Simulation summary

Formula  Space group  System  Theory  Result
Cd3Zn3Se5Te  P3m1  +1.6% biaxial strain in the (0001) plane  MS-PBEl  direction-averaged hole mass m_h (harmonic mean) 0.289 m₀; energy relative to the unstrained structure 3.037 meV atom⁻¹; mean in-plane stress σ_∥ (positive = tensile) 1.185 GPa
Sn2HgZnS4  R3m  -  PBEsol  direction-averaged hole mass m_h (harmonic mean) 0.810 m₀